Computed values

H/Si(100)-(2×1) at 1 ML coverage (one H on each dimerized Si), band of the antisymmetric C-H stretch of CH3 bonded to C (6 modes per cell) at the reacting site after the step Si-H* + Hf(NEtMe)4 → Si-Hf(NEtMe)3* + HNEtMe, supercell cross-section 1.2 nm² by DFT (PBEsol) (remark: the product may have lower forms) → mean length of the bonds involved in the stretch 1.103 Å